Crystal, System, Functional, Remark, Result
baddeleyite-type hafnium oxide, "complex formed by a W atom occupying a Hf lattice site and a La atom occupying a Hf lattice site (W_Hf–La_Hf), charge -1, spin 1, about C1 symmetry, nucleus: O with 1 W at 2.00 Å, 1 Hf at 2.03 Å and 1 La at 2.41 Å, 2.0 Å from the atom with the most spin", HSE06, -, ¹⁷O HFC principal value A_ii (lowest in magnitude) 0.94 MHz; ¹⁷O A-tensor eigenvalue of intermediate magnitude 4.78 MHz; largest-magnitude principal value of the ¹⁷O hyperfine tensor -5.00 MHz; core correction A_1c to the ¹⁷O Fermi-contact hyperfine coupling 1.75 MHz
"bare cubic TaN(100), distorted", "Cl atom (in ClSn; bonded to Sn, and to Ta of the surface) of reacted SnCl4 (split into Cl2Sn (on Ta) and 2 × Cl (on Ta)), coverage 0.65 per nm²", r²SCAN on r²SCAN+rVV10 geometries, "the thin slab distorts; the surface is metastable, as it has a lower form; other products may be lower", "Bader atomic charge q(Cl) in the electronic ground state -0.66 e; Bader atomic charge q(Cl) in the core-hole final state, hole charge counted -0.03 e; screening electrons gained by the adsorbate with the core hole (Bader count, which overstates charge transfer) 0.55"
surface step Mo(CO)₂* → Mo(CO)* + CO* on molybdenum/silicon-terminated tetragonal MoSi₂(110), -, r²SCAN+rVV10//rev-vdW-DF2, this method puts whole depositions too far uphill, energy of reaction with all species adsorbed separately 0.55 eV
Ge(111) with one H bonded to every outermost Ge atom, "etch step (*Ge)3Ge(OCH3) + HF(g) → (*Ge)2GeF(OCH3) + *GeH (HF breaking the Ge-Ge back bond), 1.25 nm² cell", transition-state theory on HSE06-D3(BJ)//r²SCAN+rVV10, r2SCAN+rVV10 missed its lab check on barriers, "log10 of the rate of passing over the activation barrier in s⁻¹ per available site, gas reactant at 1 Torr, 25 °C -26.3; log10 of the rate of passing over the activation barrier in s⁻¹ per available site, gas reactant at 1 Torr, 250 °C -13.7; log10 of the rate of passing over the activation barrier in s⁻¹ per available site, gas reactant at 1 Torr, 600 °C -6.8; log10 of the rate constant (s⁻¹) from the adsorbed state at 25 °C -25.3; log10 of the rate constant (s⁻¹) from the adsorbed state at 250 °C -9.0; log10 of the rate constant (s⁻¹) from the adsorbed state at 600 °C -0.3"